First-principles data

HSE06 predicts that magnesium selenide in P63/mmc has a volume per atom of 25 Å³/atom.

r²SCAN gives Li2NiIn in F-43m a volume per atom of 15 Å³/atom.

r²SCAN predicts that Mg2SnP2 in P-3m1 has a volume per atom of 22 Å³/atom.

r²SCAN predicts that LuIr3Si2 in P6/mmm has a volume per atom of 16 Å³/atom.